{"formula": "Ti4AuSiC2", "sg": "P-6m2", "xc": "r²SCAN+SOC", "formation energy [eV/atom]": -0.85}
{"formula": "MgHgSiGeAs4", "sg": "I-4", "xc": "r²SCAN+D3(BJ)", "formation energy [eV/atom]": -0.20}
{"formula": "SnPt3S8", "sg": "P-3m1", "xc": "HSE06+D3(BJ)", "formation energy [eV/atom]": -0.54}
{"formula": "Al5N4P", "sg": "I-4m2", "xc": "r²SCAN-L", "formation energy [eV/atom]": -1.23}
{"formula": "RaMgAsH", "sg": "P3m1", "xc": "DFT-PBEsol", "formation energy [eV/atom]": -0.76}
{"formula": "CuSnCl6", "sg": "R-3", "xc": "DFT-PBEsol", "formation energy [eV/atom]": -0.73}
{"formula": "Cu2CdSiSe2Te2", "sg": "C2", "xc": "DFT (LDA)", "remark": "doubtful: it includes the strain energy of another functional's geometry", "formation energy [eV/atom]": -0.22}
{"formula": "MgH4O2I2", "sg": "C2/m", "xc": "DFT-PBEsol", "formation energy [eV/atom]": -1.20}
{"formula": "Ag2YBiTe4", "sg": "P2/m", "xc": "PET-OMat-S (machine-learned potential)", "formation energy [eV/atom]": -0.49}
{"formula": "Ti4W", "sg": "I4/m", "xc": "DFT-HSE06", "formation energy [eV/atom]": 0.08}
{"formula": "ZrCdCu", "sg": "P-6m2", "xc": "DFT-HSE06", "remark": "doubtful: it includes the strain energy of another functional's geometry", "formation energy [eV/atom]": -0.05}
{"formula": "HfMo2O8", "sg": "P-3m1", "xc": "rVV10", "remark": "doubtful: it relaxed to a cell whose proportions differ from the given one's by over 8%", "formation energy [eV/atom]": -2.54}